Calculated properties

## polar orthorhombic hafnium(IV) oxide [Pca2$_{1}$, orthorhombic], ($\mathrm{Y_{Hf}}$–$\mathrm{Zr_{Hf}}$) defect complex, charge 0, spin 1/2, about C1 symmetry, nucleus: O with 2 Hf at 2.02 to 2.13 Å and 1 Y at 2.43 Å, 2.35 Å from the atom with the most spin
hybrid DFT (HSE06) results
remark: the electron may be partly the host's own
isotropic hyperfine interaction with the oxygen-17 nucleus: -41.4 MHz
uniaxial hyperfine constant b of the oxygen-17 nucleus (A∥ = a + 2b): -58.0 MHz
electric quadrupole interaction constant eQV_zz/h of O-17: -5.95 MHz
electric field gradient asymmetry parameter: 0.50
Voronoi spin population of the atom: 0.359 electrons
s-orbital spin population in the atom's PAW sphere: 0.008 electrons